Calculated properties

Formula & Space group & Case & Method & Remark & Result \\
\hline
one In atom on free-standing monolayer h-BN with a single B vacancy whose 3 rim atoms are replaced by O & - & - & RPBE on r2SCAN+rVV10 geometries & the same calculation in r2SCAN+rVV10 missed its lab check & binding energy at the most stable site, relative to the free atom (positive = bound) -0.07 eV; ΔE$_{TS}$ for atom permeation, referenced to the gas-phase atom 4.99 eV; most favorable site energy, adatom on the perfect sheet as reference -0.03 eV; energy at the top of the pass-through path measured from the adatom state on the pristine monolayer 4.89 eV \\
individual Al atom on a free-standing 1H-MoS$_{2}$ membrane with a single-atom Mo vacancy & - & - & rev-vdW-DF2 on r2SCAN+rVV10 geometries & the same calculation in r2SCAN+rVV10 missed its lab check & binding energy at the most stable site, relative to the free atom (positive = bound) 7.20 eV; most favorable site energy, adatom on the perfect sheet as reference -5.71 eV \\
cubic Ag & Fm-3m & In_Ag–Rh_Ag defect pair, 2.74 Å pair in a 108-site cell, parent sites 2.90 Å apart, 4 host atoms common to both first shells & PBEsol on rescaled r2SCAN geometries & the same calculation in r2SCAN missed its lab check on indium's pairs in Cu and Ag & binding energy E$_{b}$ (positive values indicate an attractive interaction) 0.192 eV \\
single Ti atom on free-standing ML 1H-MoS$_{2}$ with an in-plane S divacancy, both vacancies in the top face at adjacent sites & - & - & RPBE on r2SCAN+rVV10 geometries & the same calculation in r2SCAN+rVV10 missed its lab check & binding energy at the most stable site, relative to the free atom (positive = bound) 5.05 eV; ΔE$_{TS}$ for atom permeation, referenced to the gas-phase atom -1.75 eV; most favorable site energy, adatom on the perfect sheet as reference -2.97 eV; energy at the top of the pass-through path measured from the adatom state on the pristine monolayer 0.33 eV \\
Ga (single atom) / free-standing pristine 1L 1T-ZrS$_{2}$ & - & - & HSE06+rVV10 on r2SCAN+rVV10 geometries & the same calculation in r2SCAN+rVV10 missed its lab check & binding energy at the most stable site, relative to the free atom (positive = bound) 2.43 eV \\
one In atom on free-standing graphene with a divacancy & - & - & rev-vdW-DF2 on r2SCAN+rVV10 geometries & the same calculation in r2SCAN+rVV10 missed its lab check & binding energy at the most stable site, relative to the free atom (positive = bound) 1.72 eV; ΔE$_{TS}$ for atom permeation, referenced to the gas-phase atom -1.05 eV; most favorable site energy, adatom on the perfect sheet as reference -0.78 eV; energy at the top of the pass-through path measured from the adatom state on the pristine monolayer -0.11 eV \\
single Mg atom on a freestanding h-BN monolayer with a tetravacancy made by removing one nitrogen atom and its three nearest neighbours & - & - & r2SCAN+rVV10 & this method missed its lab check & binding energy at the most stable site, relative to the free atom (positive = bound) 6.63 eV; most favourable site energy per Mg atom relative to bulk Mg -4.82 eV; most favorable site energy, adatom on the perfect sheet as reference -6.49 eV \\
one Pt atom on free-standing single-layer h-BN with a one-ring hole of six atoms, mono-H-terminated at its 6 rim atoms & - & - & RPBE on r2SCAN+rVV10 geometries & the same calculation in r2SCAN+rVV10 missed its lab check; a lower state that displaces an atom of the sheet isn't counted & binding energy at the most stable site, relative to the free atom (positive = bound) 1.31 eV; most favorable site energy, adatom on the perfect sheet as reference -0.28 eV \\
tetragonal CuAl$_{2}$ & I4/mcm & Mo_Al-O_i pair, theta-phase crystal structure, 96 atomic sites per supercell & PBEsol on rescaled r2SCAN geometries & not checked against measurements; the interaction reaches far, so further shells and periodic images may matter & E$_{b}$ of the most stable configuration found (E$_{b}$ > 0 for attraction) 0.192 eV \\
one palladium atom on an unsupported 1T-phase HfS$_{2}$ monolayer with one sulfur vacancy on the upper side & - & - & r2SCAN+rVV10 & this method missed its lab check & binding energy at the most stable site, relative to the free atom (positive = bound) 5.38 eV; ΔE$_{TS}$ for atom permeation, referenced to the gas-phase atom -2.65 eV; most favourable site energy per Pd atom relative to bulk Pd -0.94 eV; energy at the through-sheet saddle point with respect to bulk palladium 1.79 eV; most favorable site energy, adatom on the perfect sheet as reference -1.70 eV; energy at the top of the pass-through path measured from the adatom state on the pristine monolayer 1.02 eV \\
Cu & Fm-3m & Mg-H pair (Mg on Cu's site and interstitial H), 108-site supercell, 2.02 Å apart, sharing 4 host neighbours, H beside 5 Cu & RPBE on rescaled r2SCAN geometries & not checked against measurements & binding energy E$_{b}$ (positive values indicate an attractive interaction) -0.004 eV \\
single Sn atom on freestanding pristine monolayer 1H-MoTe$_{2}$ & - & - & HSE06+rVV10 on r2SCAN+rVV10 geometries & the same calculation in r2SCAN+rVV10 missed its lab check; a lower state that displaces an atom of the sheet isn't counted & binding energy at the most stable site, relative to the free atom (positive = bound) 1.23 eV \\
individual Ru atom on a free-standing 1H-WS$_{2}$ membrane with a single-atom W vacancy & - & - & r2SCAN+rVV10 & this method missed its lab check & binding energy at the most stable site, relative to the free atom (positive = bound) 10.43 eV; ΔE$_{TS}$ for atom permeation, referenced to the gas-phase atom -5.30 eV; most favourable site energy per Ru atom relative to bulk Ru -3.76 eV; energy at the through-sheet saddle point with respect to bulk ruthenium 1.37 eV; most favorable site energy, adatom on the perfect sheet as reference -7.90 eV; energy at the top of the pass-through path measured from the adatom state on the pristine monolayer -2.78 eV \\
one Hf atom on free-standing monolayer h-BN with a four-atom hole (one N and its three neighbours) & - & - & r2SCAN+rVV10 & this method missed its lab check & binding energy at the most stable site, relative to the free atom (positive = bound) 14.56 eV; most favourable site energy per Hf atom relative to bulk Hf -7.87 eV; most favorable site energy, adatom on the perfect sheet as reference -13.69 eV \\
one cobalt atom on an unsupported 1T-phase PtS$_{2}$ monolayer with one sulfur vacancy on the upper side & - & - & RPBE on r2SCAN+rVV10 geometries & the same calculation in r2SCAN+rVV10 missed its lab check & binding energy at the most stable site, relative to the free atom (positive = bound) 3.23 eV; ΔE$_{TS}$ for atom permeation, referenced to the gas-phase atom -1.14 eV; most favorable site energy, adatom on the perfect sheet as reference -1.50 eV; energy at the top of the pass-through path measured from the adatom state on the pristine monolayer 0.59 eV \\
single Ir atom on free-standing ML 1H-WSe$_{2}$ with an in-plane Se divacancy, both vacancies in the top face at adjacent sites & - & - & rev-vdW-DF2 on r2SCAN+rVV10 geometries & the same calculation in r2SCAN+rVV10 missed its lab check & binding energy at the most stable site, relative to the free atom (positive = bound) 6.36 eV; ΔE$_{TS}$ for atom permeation, referenced to the gas-phase atom -2.88 eV; most favorable site energy, adatom on the perfect sheet as reference -3.53 eV; energy at the top of the pass-through path measured from the adatom state on the pristine monolayer -0.05 eV \\
one Ni atom on free-standing monolayer 1H-MoSe2 with one Se vacancy in the upper face & - & - & HSE06+rVV10 on r2SCAN+rVV10 geometries & the same calculation in r2SCAN+rVV10 missed its lab check & binding energy at the most stable site, relative to the free atom (positive = bound) 3.62 eV; ΔE$_{TS}$ for atom permeation, referenced to the gas-phase atom -0.91 eV; most favorable site energy, adatom on the perfect sheet as reference -1.65 eV; energy at the top of the pass-through path measured from the adatom state on the pristine monolayer 1.07 eV \\
single Li atom on freestanding monolayer h-BN with one B vacancy & - & - & HSE06+rVV10 on r2SCAN+rVV10 geometries & the same calculation in r2SCAN+rVV10 missed its lab check & binding energy at the most stable site, relative to the free atom (positive = bound) 5.15 eV; ΔE$_{TS}$ for atom permeation, referenced to the gas-phase atom -3.45 eV; most favorable site energy, adatom on the perfect sheet as reference -5.02 eV; energy at the top of the pass-through path measured from the adatom state on the pristine monolayer -3.31 eV \\
Pt single atom + V_Se(top) in free-standing InSe monolayer & - & - & RPBE on r2SCAN+rVV10 geometries & the same calculation in r2SCAN+rVV10 missed its lab check & binding energy at the most stable site, relative to the free atom (positive = bound) 5.86 eV; ΔE$_{TS}$ for atom permeation, referenced to the gas-phase atom -2.77 eV \\
Pd (single atom) / free-standing pristine 1L 1T-PtS$_{2}$ & - & - & rev-vdW-DF2 on r2SCAN+rVV10 geometries & the same calculation in r2SCAN+rVV10 missed its lab check & binding energy at the most stable site, relative to the free atom (positive = bound) 2.44 eV; ΔE$_{TS}$ for atom permeation, referenced to the gas-phase atom 0.96 eV \\
one Al adatom on Stone-Wales-defective free-standing graphene & - & - & RPBE on r2SCAN+rVV10 geometries & the same calculation in r2SCAN+rVV10 missed its lab check & binding energy at the most stable site, relative to the free atom (positive = bound) 1.22 eV; ΔE$_{TS}$ for atom permeation, referenced to the gas-phase atom 3.19 eV; most favorable site energy, adatom on the perfect sheet as reference -0.57 eV; energy at the top of the pass-through path measured from the adatom state on the pristine monolayer 3.84 eV \\
single Ta atom on freestanding pristine monolayer 1H-WS$_{2}$ & - & - & rev-vdW-DF2 on r2SCAN+rVV10 geometries & the same calculation in r2SCAN+rVV10 missed its lab check; a lower state that displaces an atom of the sheet isn't counted & binding energy at the most stable site, relative to the free atom (positive = bound) 3.01 eV \\
free-standing monolayer 1H-MoS$_{2}$ with a 21.8°, Mo-Mo-bonded 5-7 tilt boundary and one adsorbed K atom & - & - & RPBE on r2SCAN+rVV10 geometries & the same calculation in r2SCAN+rVV10 missed its lab check & binding energy at the most stable site, relative to the free atom (positive = bound) 2.60 eV; ΔE$_{TS}$ for atom permeation, referenced to the gas-phase atom 5.57 eV; most favorable site energy, adatom on the perfect sheet as reference -1.38 eV; energy at the top of the pass-through path measured from the adatom state on the pristine monolayer 6.79 eV \\
In (single atom) / free-standing pristine 1L 1T-ZrS$_{2}$ & - & - & rev-vdW-DF2 on r2SCAN+rVV10 geometries & the same calculation in r2SCAN+rVV10 missed its lab check & binding energy at the most stable site, relative to the free atom (positive = bound) 2.49 eV \\